Calculated properties

- cyclo[CH2CHCHCHCHCH]* → C6H6* + H* on Ir(100): r²SCAN+rVV10//rev-vdW-DF2 (remark: the same calculation in rev-vdW-DF2 missed its lab check) energy barrier for the surface reaction from the adsorbed initial state 0.56 eV